DFT results

Crystal; System; Theory; Remark; Shortest bond length Rh-Rh [Å]; Longest bond length Rh-Rh [Å]; Bond length Rh-Ge (to the adsorbate) [Å]
clean (111) surface of rhodium; "surface Rh atom (bonded to 9 Rh, and to Ge of the adsorbate; level with the adsorbate-free surface's top heavy atom) beside reacted GeCl4 (split into Ge (on Rh) and 4 × Cl (on Rh)), at a coverage of 1.01/nm²"; r2SCAN+rVV10; other products may be lower; 2.63; 2.74; 2.36